Calculated properties

- H2S adsorbed on bare rutile GeO2(110), coverage 0.93 per nm², reacted: split into SH (on Ge) and H (on O), 1 S-H bond opened: RPBE-D3//r²SCAN+rVV10 (remark: not checked against measurements; depends on the slab's thickness) reactive adsorption energy E_ads vs. gas-phase adsorbate (more negative = stronger binding) -1.28 eV
- gas-phase dissociative ionization e⁻ + SnMe(OH)2 → SnMe(OH) + OH⁺ + 2 e⁻: r²SCAN-D4//ωB97X-D3(BJ) (remark: not checked against measurements) thermochemical threshold at 0 K 15.51 eV
- the gas-phase ion-pair formation e⁻ + TaF5(NH3) → TaF5⁻ + NH3⁺ + e⁻: PBE0-D3(BJ)//ωB97X-D3(BJ) (remark: not checked against measurements) thermochemical threshold at 0 K 10.19 eV
- bare Ru(0001) slab, tetrakis(ethylmethylamido)hafnium adsorbed on a full inhibitor layer of butanal (bound by butanal → C4H7O* + ½ H2; 3.8 per nm²), less one molecule per cell,, 1.57 nm² cell: r²SCAN+rVV10 (remark: not checked against measurements) ΔE_ads for the molecularly adsorbed state (negative = stable) -1.21 eV
- ordered Hf0.5Zr0.5O2 (P-1, No. 2), As_Zr, an ordered alloy: DFT-r2SCAN nearest-neighbour As–O distance, charge state +1 1.82 angstrom, displacement of As from the lattice site in charge state +1 0.26 angstrom, nearest-neighbour As–O distance, charge state -1 1.85 angstrom, displacement of As from the lattice site in charge state -1 0.35 angstrom
- polar orthorhombic ZrO2 (space group 29) with a cation-site Ce fraction of 6.25%, (001) film at -2% biaxial strain, one quasi-random Zr30Ce2O64 cell: r²SCAN+rVV10 (remark: not checked against measurements) a lattice parameter 5.183 angstrom, b lattice parameter 4.986 angstrom, c 5.182 angstrom
- hexagonal BN, Na_i: DFT-HSE06 (remark: a lower state may be missing; this method missed its lab check on levels) emission linewidth at room temperature for hole capture by the 0 charge state 0.67 eV
- the gas-phase dissociative electron attachment e⁻ + HC3N → C2H⁻ + CN, parent molecule: cyanoacetylene: PBE0-D3(BJ)//ωB97X-D3(BJ) (remark: not checked against measurements) thermochemical threshold at 0 K 3.90 eV
- rs-MgO (16-f.u. supercell, 4 Mg replaced with Be), one quasi-random cell, (111) film at 0% biaxial strain, space group P1, pseudocubic axes a ≤ b ≤ c, single domain at 0 K and fixed strain: DFT-PBEsol (remark: the same calculation in r2SCAN+rVV10 missed its lab check; for one orientation of the dopants; r2SCAN+rVV10 misses the rise in permittivity seen in real (Be,Mg)O films) minimum principal static relative permittivity 9.16, middle principal value of the diagonalised static permittivity tensor 9.57, maximum static dielectric eigenvalue ε_max 11.9
- gallium zinc oxide (amorphous, 1 Ga per 5 Zn), O atom (bonded to 4 Zn at 1.95 to 2.06 Å), defect-free, quenched sample 2: LAK on r²SCAN geometries (remark: such values missed their lab check; a learned potential made the glass) electric quadrupole coupling constant C_Q of the O-17 nucleus 1.49 MHz
- SiGe (F-43m) with Sb on 3.7% of the Ge sites (8.7×10²⁰ cm⁻³), ordered alloy, periodic array of neutral dopants, at the undoped r2SCAN lattice, no spin-orbit coupling: HSE06 on r²SCAN geometries (remark: not checked against measurements) EF − EC (undoped host with the same number of electrons in jellium) 0.269 eV
- wurtzite GaN doped with 16.7% Sc on the cation sites, (0001) film at 0% biaxial strain, one quasi-random Ga40Sc8N48 cell, lowest unconstrained path found for polarization reversal in 48 formula units: DFT (LDA) (remark: not checked against measurements) energy barrier to polarisation reversal, ΔEb 104.1 meV per formula unit
- C_O substitution in the W(110)/amorphous SiO2/W(110) sandwich containing 1.8 extra O per nm², 1.2 Å from the electrode's outer plane at interface 1, at a site bonded to 1 Si + 2 W, 8.8×10¹³ per cm²: DFT-HSE06 (remark: one site in one model; only its sign was checked against measurements) change in the barrier to electrons at the gate electrode (positive when the effective work function goes up) 0.07 eV
- CH_ad → Cad + H_ad on the (0001) surface of Co: optB88-vdW//rev-vdW-DF2 (remark: the same calculation in rev-vdW-DF2 missed its lab check) forward barrier Ea,fwd, referenced to the adsorbed reactant 1.09 eV
- molybdenum interstitial in amorphous Cu50Ta50, relaxed from the largest voids, mean over sites: PBEsol on r²SCAN geometries (remark: the same calculation in r2SCAN missed its lab check; a learned potential made the glass; single hops understate the barrier to diffusion) activation energy of the lowest-barrier elementary jump 0.92 eV
- amorphous HfO2 with 6.7 OH per nm², reaction [I]* + HfCp(NMe2)3 → NMe2* + [I]Hf(C5H5)(NMe2)2 (HfCp(NMe2)3 = (cyclopentadienyl)tris(dimethylamido)hafnium) at a full inhibitor layer of iodoethane (bound by EtI → C2H5* + I*; 1.7 per nm²), 1.19 nm² cell: r²SCAN+rVV10 (remark: not checked against measurements; one patch of a glass that a learned potential made) reaction energy from the separated reactants to the adsorbed products -0.99 eV
- Sc-substituted wurtzite AlN (33.3% of all cation sites) with substitution limited to every second c-plane cation layer, stress-free, Al32Sc16N48 cell, single domain: DFT-HSE06 piezoelectric coefficient e33 1.97 C/m², piezoelectric coefficient e31 -0.62 C/m², piezoelectric coefficient e15 -0.29 C/m², substrate-clamped piezoelectric coefficient (e31,f) -1.71 C/m²
- isolated system of one neutral nitrogen atom and one neutral arsenic atom, lowest electronic state found, relative to the separate atoms: scalar-relativistic LDA (remark: not checked against measurements) interaction energy at a separation of 0.9 Å 55.63 eV, interaction energy at a separation of 1 Å 29.49 eV, interaction energy at a separation of 1.1 Å 13.27 eV, interaction energy at a separation of 1.2 Å 3.581 eV, interaction energy at a separation of 1.3 Å -1.943 eV, interaction energy at a separation of 1.4 Å -4.868 eV
- β-Si3N4(0001) (6.0 NH2/nm², 6.0 NH/nm²), C atom (in C5HF6O2, which has no bond to the surface; bonded to O and 2 C; one of 2 alike) of reacted hexafluoroacetylacetone (enol) (split into C5HF6O2 (with no bond to the surface) and H (on N)), coverage 0.67 per nm²: PBEsol ΔSCF on r²SCAN+rVV10 geometries (remark: its lab check passed, but had no case like this; other products may be lower; less sure, as electrons probably drifted into a level that the hole pulls down) C 1s binding energy (referenced to the vacuum level of the adsorbate-free surface, calibrated to one measured line) 290.91 eV
- dissociative (e,2e) reaction of gas-phase MoSF2 leading to neutral MoF2 and the S⁺ ion: CCSD(T)//ωB97X-D3(BJ) (remark: not checked against measurements; some of this molecule's thresholds have a large triples correction) thermochemical threshold at 0 K 14.95 eV
- pristine CoSi2(111) terminated by a complete Si–Co–Si triple layer, C atom (bonded to 3 H and C) of intact adsorbed EtSH, coverage 0.91 per nm²: PBEsol ΔSCF on r²SCAN+rVV10 geometries (remark: not checked against measurements; the hole is probably overscreened in this small cell; a charge-transfer final state, so the main line may lie higher) core-level C 1s binding-energy shift (relative to C bonded to 3 H and C in gaseous EtSH, after adding the adsorbate-free surface's work function) -0.35 eV
- Mn at the Cu(111)/TiN(111) coincidence interface with Ti-terminated TiN, one solute atom per 0.66 nm², matched at 4:3 surface cells, rotated by 30°, TiN strained by -2.4% and -2.4%: DFT-PBEsol (remark: not checked against measurements; an idealized interface, with no sites tried inside the TiN) energy change on moving the solute from a substitutional site in bulk Cu to the most stable segregation site -0.02 eV
- O vacancy with 2 added F atoms near the amorphous Al2O3/amorphous InGaZn4O7 interface, 0.2 Å into the amorphous Al2O3 from interface 1: TASK (remark: one site in one model; a metastable level in HSE06; the glass itself may hold the carrier; the same calculation in HSE06 missed its lab check) (+1/0) charge transition level above the a-InGaZn4O7 VBM 0.06 eV
- hydroxylated m-ZrO2(-111) slab carrying 4.5 bridging OH per nm², reaction C5H7O2* + H2 → Hacac + H* at a full inhibitor layer of acetylacetone (enol) (bound by Hacac + OH* → C5H7O2* + H2O; 3.0 per nm²), 1.33 nm² cell: r²SCAN+rVV10 ZPE correction to the transition-state energy, relative to the separated reactants 0.16 eV